Benchmark for NdNi9In2 (P4/mbm)

Lattice constant c: calculated: PBE 4.867 Å | experiment: 4.847 Å (YNi9In2 type)
Lattice constant a: calculated: PBE 8.265 Å | experiment: 8.262 Å (YNi9In2 type)